Calculated properties

We ran hybrid DFT (HSE06) on Ga substituting for Zn in MgSc2Zn (P4mm) (1 in 8) and found that its electronic DOS in a window of about ±0.4 eV centered on the Fermi energy is 0.634 states/eV per atom. When the (100) surface of Ag2Al2SSe3 (C2) (16.3 Å film) is calculated with DFT (r2SCAN), the E_surf is 0.77 J/m2. We ran PET-OMat-S (machine-learned potential) on a neutral Al interstitial in AlBP2 (Pmn21) (32-atom cell, from the pure elements) and found that its defect formation enthalpy ΔH_f is 1.72 eV. When Rb2LiCrI6 (P-3m1) is calculated with hybrid DFT (HSE06), the formation enthalpy is -1.28 eV per atom.